Computed values

## Sc2Mg5O8 (I4/mmm)
r²SCAN results
enthalpy of formation: -3.1 eV atom⁻¹